DFT results

Compound; Space group; System; Method; Remark; Result
Ga5Al3N6P2; Cm; B substituting for Al (site 3 of 3), 1 in 6; hybrid DFT (HSE06); -; density of states within about 0.4 eV of the Fermi level 0.011 states/eV per atom
CePdAl3; I4mm; (100) surface, 10.6 Å film; MS-PBEl; doubtful: it includes the strain energy of another functional's geometry; surface energy 1.45 J/m2